Relaxed structures from a DFT study of HNMe2 adsorbed on hydroxylated monoclinic ZrO2(001), with 7.5 bridging OH per nm²

They can include metastable forms and reference structures, such as a clean host or a free molecule. Learned potentials proposed many of the starting structures, and made any amorphous part.

A slab (C2H23NO72Zr32), relaxed in r2SCAN+rVV10 with the first 36 atoms held:
130
Lattice="10.2553 0 0 0 10.4642 0 0 0 33" pbc="T T F"
H 3.344 1.965 5.001
H 8.471 1.965 5.001
H 3.344 7.197 5
H 8.47 7.197 5.002
O 3.894 1.322 5.456
O 9.021 1.323 5.457
O 3.893 6.554 5.456
O 9.021 6.554 5.457
H 0.603 0.282 5.557
H 5.73 0.278 5.562
H 0.602 5.511 5.561
H 5.73 5.51 5.561
O 4.349 3.903 5.783
O 9.478 3.904 5.783
O 4.349 9.136 5.783
O 9.477 9.136 5.783
O 1.222 0.825 6.076
O 6.349 0.824 6.078
O 1.222 6.057 6.077
O 6.349 6.056 6.077
Zr 3.026 5.014 6.702
Zr 8.153 5.014 6.702
Zr 3.026 10.246 6.702
Zr 8.154 10.246 6.702
Zr 5.121 2.435 6.93
Zr 10.249 2.435 6.93
Zr 5.122 7.667 6.93
Zr 10.249 7.667 6.93
O 1.74 3.493 7.247
O 6.868 3.492 7.246
O 1.74 8.725 7.247
O 6.868 8.724 7.247
O 3.649 1.244 8.036
O 8.777 1.244 8.037
O 3.649 6.476 8.036
O 8.777 6.476 8.037
O 4.067 3.926 8.342
O 9.201 3.926 8.335
O 4.068 9.157 8.338
O 9.198 9.157 8.335
O 0.859 1.641 8.845
O 0.861 6.872 8.849
O 5.983 1.647 8.854
O 5.981 6.881 8.852
Zr 2.492 2.804 9.243
Zr 7.627 2.801 9.237
Zr 2.499 8.031 9.241
Zr 7.626 8.031 9.237
Zr 4.756 0.223 9.676
Zr 9.884 0.222 9.672
Zr 4.757 5.455 9.677
Zr 9.896 5.45 9.68
O 1.321 4.287 10.005
O 6.454 4.304 9.968
O 1.313 9.515 9.989
O 6.443 9.522 9.982
O 3.183 1.342 10.627
O 8.314 1.334 10.625
O 3.182 6.568 10.64
O 8.319 6.567 10.627
O 3.662 3.886 10.932
O 8.796 3.872 10.91
O 3.657 9.103 10.921
O 8.784 9.108 10.913
O 0.403 0.922 11.561
O 5.506 0.899 11.581
O 0.4 6.149 11.585
O 5.518 6.136 11.58
Zr 2.11 5.003 11.906
Zr 7.22 4.986 11.863
Zr 2.094 10.221 11.869
Zr 7.21 10.219 11.867
Zr 4.343 2.435 12.31
Zr 9.483 2.42 12.301
Zr 4.339 7.643 12.321
Zr 9.461 7.652 12.305
O 6.051 3.487 12.613
O 0.903 3.535 12.681
O 0.87 8.789 12.68
O 6.011 8.757 12.668
O 2.762 1.296 13.22
O 7.908 1.286 13.211
O 7.875 6.521 13.216
O 2.764 6.543 13.255
O 3.238 4.005 13.547
O 8.356 3.975 13.481
O 3.218 9.208 13.502
O 8.331 9.208 13.493
O 5.066 1.79 14.322
O 10.206 1.76 14.335
O 10.155 7.028 14.321
O 5.048 7.03 14.359
Zr 1.719 2.796 14.606
Zr 6.863 2.759 14.567
Zr 1.69 8.004 14.595
Zr 6.836 8.01 14.604
Zr 3.817 0.223 14.817
Zr 8.926 0.207 14.848
Zr 8.921 5.443 14.839
Zr 3.808 5.492 14.986
O 5.692 4.422 15.243
O 0.499 4.445 15.382
O 0.494 9.683 15.449
O 5.677 9.72 15.353
H 6.269 5.025 15.747
H 1.122 5.122 15.743
H 1.138 10.375 15.715
O 2.466 1.289 15.786
O 7.579 1.292 15.779
O 2.25 6.484 15.778
O 7.582 6.528 15.782
H 6.294 10.34 15.793
O 2.985 9.091 16.014
O 2.934 3.847 16.118
O 8.085 3.869 16.067
O 8.091 9.099 16.077
H 3.471 3.129 16.465
H 8.657 3.216 16.478
H 8.673 8.443 16.468
H 2.624 9.256 16.888
H 4.565 8.014 17.052
N 4.47 5.934 17.356
H 6.103 7.237 17.49
H 3.483 5.942 17.602
C 5.03 7.258 17.679
H 6.199 4.855 17.873
H 4.694 3.93 17.982
C 5.147 4.904 18.156
H 4.873 7.507 18.736
H 5.085 5.134 19.226

A slab (C2H23NO72Zr32), relaxed in r2SCAN+rVV10 with the first 36 atoms held:
130
Lattice="10.2553 0 0 0 10.4642 0 0 0 33" pbc="T T F"
H 3.344 1.965 5.001
H 8.471 1.965 5.001
H 3.344 7.197 5
H 8.47 7.197 5.002
O 3.894 1.322 5.456
O 9.021 1.323 5.457
O 3.893 6.554 5.456
O 9.021 6.554 5.457
H 0.603 0.282 5.557
H 5.73 0.278 5.562
H 0.602 5.511 5.561
H 5.73 5.51 5.561
O 4.349 3.903 5.783
O 9.478 3.904 5.783
O 4.349 9.136 5.783
O 9.477 9.136 5.783
O 1.222 0.825 6.076
O 6.349 0.824 6.078
O 1.222 6.057 6.077
O 6.349 6.056 6.077
Zr 3.026 5.014 6.702
Zr 8.153 5.014 6.702
Zr 3.026 10.246 6.702
Zr 8.154 10.246 6.702
Zr 5.121 2.435 6.93
Zr 10.249 2.435 6.93
Zr 5.122 7.667 6.93
Zr 10.249 7.667 6.93
O 1.74 3.493 7.247
O 6.868 3.492 7.246
O 1.74 8.725 7.247
O 6.868 8.724 7.247
O 3.649 1.244 8.036
O 8.777 1.244 8.037
O 3.649 6.476 8.036
O 8.777 6.476 8.037
O 4.075 3.926 8.335
O 9.194 3.927 8.342
O 4.071 9.157 8.334
O 9.195 9.157 8.338
O 5.987 1.641 8.845
O 5.989 6.871 8.849
O 0.855 1.649 8.855
O 0.852 6.885 8.854
Zr 2.499 2.803 9.237
Zr 7.619 2.805 9.243
Zr 2.499 8.03 9.236
Zr 7.626 8.031 9.242
Zr 4.757 0.221 9.671
Zr 9.883 0.223 9.675
Zr 4.769 5.45 9.681
Zr 9.885 5.456 9.678
O 1.331 4.312 9.961
O 6.449 4.287 10.007
O 1.316 9.522 9.979
O 6.44 9.513 9.991
O 3.186 1.333 10.622
O 8.31 1.342 10.628
O 3.191 6.565 10.629
O 8.31 6.568 10.643
O 3.67 3.871 10.91
O 8.792 3.887 10.932
O 3.657 9.105 10.911
O 8.783 9.102 10.92
O 0.374 0.893 11.579
O 5.532 0.922 11.559
O 0.388 6.133 11.585
O 5.527 6.149 11.59
Zr 2.092 4.985 11.861
Zr 7.24 5.004 11.91
Zr 2.084 10.221 11.86
Zr 7.221 10.22 11.87
Zr 4.362 2.422 12.298
Zr 9.47 2.435 12.307
Zr 9.463 7.642 12.324
Zr 4.331 7.651 12.306
O 0.941 3.462 12.585
O 6.034 3.536 12.681
O 0.879 8.762 12.668
O 5.99 8.791 12.686
O 2.788 1.286 13.205
O 7.888 1.297 13.22
O 2.744 6.523 13.222
O 7.886 6.546 13.261
O 3.235 3.982 13.482
O 8.366 4.009 13.547
O 3.2 9.213 13.486
O 8.341 9.21 13.498
O 5.083 1.758 14.332
O 10.202 1.776 14.31
O 5.012 7.031 14.338
O 10.17 7.039 14.358
Zr 1.742 2.741 14.55
Zr 6.853 2.799 14.606
Zr 1.702 8.019 14.592
Zr 6.813 8.003 14.601
Zr 3.808 0.202 14.844
Zr 8.942 0.223 14.817
Zr 3.781 5.444 14.847
Zr 8.927 5.506 15.007
O 0.565 4.407 15.18
O 5.616 4.444 15.384
O 0.541 9.708 15.376
O 5.619 9.682 15.46
H 1.18 5.025 15.616
H 6.267 10.367 15.731
O 2.457 1.28 15.775
O 7.598 1.295 15.787
H 6.238 5.114 15.759
O 2.395 6.509 15.788
O 7.377 6.49 15.789
H 1.167 10.331 15.8
O 8.107 9.092 15.993
O 2.941 3.864 16.064
O 8.065 3.856 16.115
O 2.968 9.085 16.063
H 3.511 3.215 16.486
H 8.577 3.157 16.529
H 3.545 8.435 16.473
H 7.789 9.205 16.891
H 0.709 6.184 16.985
N 9.99 5.996 17.236
H 9.689 8.067 17.308
H 0.201 3.989 17.667
C 9.511 7.197 17.935
H 8.438 7.101 18.104
C 9.998 4.848 18.156
H 8.972 4.606 18.43
H 10.024 7.321 18.895
H 0.31 5.078 19.064

A slab (C2H23NO72Zr32), relaxed in r2SCAN+rVV10 with the first 36 atoms held:
130
Lattice="10.2553 0 0 0 10.4642 0 0 0 33" pbc="T T F"
H 3.344 1.965 5.001
H 8.471 1.965 5.001
H 3.344 7.197 5
H 8.47 7.197 5.002
O 3.894 1.322 5.456
O 9.021 1.323 5.457
O 3.893 6.554 5.456
O 9.021 6.554 5.457
H 0.603 0.282 5.557
H 5.73 0.278 5.562
H 0.602 5.511 5.561
H 5.73 5.51 5.561
O 4.349 3.903 5.783
O 9.478 3.904 5.783
O 4.349 9.136 5.783
O 9.477 9.136 5.783
O 1.222 0.825 6.076
O 6.349 0.824 6.078
O 1.222 6.057 6.077
O 6.349 6.056 6.077
Zr 3.026 5.014 6.702
Zr 8.153 5.014 6.702
Zr 3.026 10.246 6.702
Zr 8.154 10.246 6.702
Zr 5.121 2.435 6.93
Zr 10.249 2.435 6.93
Zr 5.122 7.667 6.93
Zr 10.249 7.667 6.93
O 1.74 3.493 7.247
O 6.868 3.492 7.246
O 1.74 8.725 7.247
O 6.868 8.724 7.247
O 3.649 1.244 8.036
O 8.777 1.244 8.037
O 3.649 6.476 8.036
O 8.777 6.476 8.037
O 4.075 3.925 8.335
O 9.194 3.927 8.342
O 4.071 9.156 8.334
O 9.195 9.156 8.337
O 5.987 1.641 8.845
O 5.989 6.871 8.848
O 0.857 1.646 8.851
O 0.853 6.882 8.853
Zr 2.498 2.803 9.237
Zr 7.62 2.805 9.244
Zr 2.499 8.029 9.236
Zr 7.626 8.032 9.241
Zr 4.757 0.222 9.67
Zr 9.883 0.222 9.674
Zr 4.769 5.45 9.681
Zr 9.884 5.457 9.678
O 1.328 4.311 9.964
O 6.449 4.287 10.005
O 1.314 9.517 9.982
O 6.439 9.513 9.991
O 3.186 1.334 10.621
O 8.31 1.341 10.629
O 3.191 6.565 10.63
O 8.31 6.57 10.643
O 3.668 3.873 10.91
O 8.792 3.885 10.933
O 3.655 9.105 10.912
O 8.784 9.104 10.919
O 0.38 0.898 11.569
O 5.531 0.927 11.558
O 0.388 6.14 11.587
O 5.53 6.153 11.585
Zr 2.089 4.984 11.863
Zr 7.243 5.004 11.908
Zr 2.084 10.221 11.86
Zr 7.219 10.223 11.871
Zr 4.364 2.426 12.297
Zr 9.468 2.427 12.309
Zr 4.334 7.648 12.306
Zr 9.461 7.649 12.326
O 0.936 3.463 12.589
O 6.03 3.546 12.682
O 0.872 8.776 12.682
O 5.982 8.795 12.686
O 2.792 1.285 13.202
O 7.884 1.299 13.224
O 2.744 6.524 13.224
O 7.891 6.541 13.262
O 3.232 3.982 13.483
O 8.371 4.006 13.548
O 3.201 9.212 13.49
O 8.327 9.218 13.49
O 10.215 1.745 14.305
O 5.079 1.773 14.328
O 5.024 7.016 14.335
O 10.174 7.045 14.363
Zr 1.743 2.731 14.547
Zr 6.853 2.803 14.607
Zr 1.708 8.022 14.596
Zr 6.815 8.014 14.602
Zr 3.818 0.207 14.84
Zr 8.924 0.222 14.842
Zr 3.782 5.442 14.848
Zr 8.938 5.502 14.995
O 0.565 4.399 15.176
O 5.617 4.449 15.4
O 0.506 9.671 15.431
O 5.623 9.667 15.441
H 1.183 5.01 15.617
O 2.465 1.275 15.771
O 7.612 1.333 15.789
H 6.235 5.087 15.818
O 2.402 6.511 15.79
O 7.452 6.544 15.811
H 6.253 10.238 15.917
H 1.138 10.288 15.852
O 2.937 3.861 16.064
O 8.058 3.884 16.119
O 2.963 9.093 16.067
O 8.052 9.135 16.052
H 3.504 3.213 16.49
H 3.549 8.447 16.471
H 8.571 8.483 16.525
H 8.541 3.175 16.551
H 0.786 6.111 17.012
N 10.059 5.987 17.27
H 10.04 8.079 17.436
H 0.133 3.95 17.677
C 9.677 7.208 17.988
H 8.592 7.248 18.096
C 9.987 4.83 18.177
H 8.947 4.649 18.447
H 10.13 7.248 18.985
H 0.313 5.008 19.089

A slab (C2H23NO72Zr32), relaxed in r2SCAN+rVV10 with the first 36 atoms held:
130
Lattice="10.2553 0 0 0 10.4642 0 0 0 33" pbc="T T F"
H 3.344 1.965 5.001
H 8.471 1.965 5.001
H 3.344 7.197 5
H 8.47 7.197 5.002
O 3.894 1.322 5.456
O 9.021 1.323 5.457
O 3.893 6.554 5.456
O 9.021 6.554 5.457
H 0.603 0.282 5.557
H 5.73 0.278 5.562
H 0.602 5.511 5.561
H 5.73 5.51 5.561
O 4.349 3.903 5.783
O 9.478 3.904 5.783
O 4.349 9.136 5.783
O 9.477 9.136 5.783
O 1.222 0.825 6.076
O 6.349 0.824 6.078
O 1.222 6.057 6.077
O 6.349 6.056 6.077
Zr 3.026 5.014 6.702
Zr 8.153 5.014 6.702
Zr 3.026 10.246 6.702
Zr 8.154 10.246 6.702
Zr 5.121 2.435 6.93
Zr 10.249 2.435 6.93
Zr 5.122 7.667 6.93
Zr 10.249 7.667 6.93
O 1.74 3.493 7.247
O 6.868 3.492 7.246
O 1.74 8.725 7.247
O 6.868 8.724 7.247
O 3.649 1.244 8.036
O 8.777 1.244 8.037
O 3.649 6.476 8.036
O 8.777 6.476 8.037
O 4.067 3.924 8.341
O 9.196 3.924 8.34
O 4.068 9.157 8.341
O 9.197 9.155 8.338
O 0.865 1.633 8.835
O 5.989 1.639 8.845
O 0.864 6.865 8.84
O 5.989 6.869 8.843
Zr 2.494 2.8 9.24
Zr 7.624 2.8 9.241
Zr 2.495 8.031 9.241
Zr 7.624 8.032 9.241
Zr 4.758 0.226 9.676
Zr 9.889 0.224 9.673
Zr 4.759 5.457 9.677
Zr 9.886 5.457 9.676
O 1.307 4.276 10.003
O 6.437 4.279 9.997
O 1.308 9.506 10
O 6.44 9.515 9.994
O 3.189 1.34 10.625
O 8.317 1.335 10.629
O 3.188 6.57 10.633
O 8.317 6.569 10.625
O 3.657 3.882 10.929
O 8.785 3.879 10.926
O 3.659 9.113 10.929
O 8.789 9.112 10.925
O 0.416 0.943 11.546
O 5.529 0.932 11.569
O 0.411 6.175 11.56
O 5.534 6.164 11.56
Zr 2.089 4.994 11.881
Zr 7.22 4.992 11.877
Zr 2.096 10.228 11.88
Zr 7.216 10.224 11.876
Zr 4.345 2.428 12.316
Zr 9.473 2.411 12.313
Zr 4.348 7.652 12.316
Zr 9.484 7.661 12.313
O 0.855 3.579 12.702
O 5.998 3.565 12.696
O 0.871 8.812 12.709
O 6.005 8.785 12.682
O 2.777 1.29 13.218
O 7.886 1.294 13.224
O 2.759 6.528 13.236
O 7.915 6.524 13.216
O 3.202 3.977 13.514
O 8.337 3.97 13.513
O 3.218 9.208 13.521
O 8.34 9.208 13.507
O 10.224 1.711 14.285
O 5.077 1.781 14.345
O 5.097 6.979 14.305
O 10.227 6.993 14.335
Zr 1.691 2.822 14.622
Zr 6.844 2.795 14.621
Zr 1.728 8.031 14.627
Zr 6.851 8.005 14.605
Zr 8.954 5.44 14.849
Zr 3.792 0.246 14.861
Zr 8.93 0.217 14.856
Zr 3.801 5.462 14.863
O 0.456 4.34 15.414
O 5.631 4.438 15.43
O 5.627 9.652 15.408
O 0.492 9.644 15.466
O 7.625 1.342 15.794
O 2.464 1.358 15.789
O 7.606 6.542 15.778
O 2.573 6.641 15.825
H 6.256 5.027 15.894
H 1.112 10.223 15.946
H 6.237 10.2 15.932
O 2.969 3.926 16.125
O 8.066 3.918 16.119
O 8.067 9.127 16.093
O 2.946 9.189 16.119
H 0.715 4.687 16.376
H 3.57 3.249 16.451
H 8.636 3.227 16.471
H 3.52 8.513 16.492
H 8.622 8.469 16.52
H 0.304 7.196 17.42
H 1.907 5.545 17.626
N 0.951 5.246 17.789
H 9.316 6.107 18.081
C 0.116 6.39 18.134
H 1.54 3.355 18.438
H 10.115 3.787 18.808
C 0.885 4.163 18.761
H 0.317 6.776 19.141
H 1.175 4.481 19.771
